DFT results

Zr3SiO8 (I-42m) was studied in DFT (r2SCAN), where its powder SHG coefficient equals 3.22 pm/V, its largest second-harmonic generation d coefficient for all-parallel polarisations equals 4.40 pm/V and its Miller's ratio equals 0.068 pm/V. C18H12N6O4Zn (C2) was studied in DFT (r2SCAN), where its powder SHG coefficient equals 0.96 pm/V, its largest second-harmonic generation d coefficient for all-parallel polarisations equals 1.68 pm/V and its Miller's ratio equals 0.145 pm/V.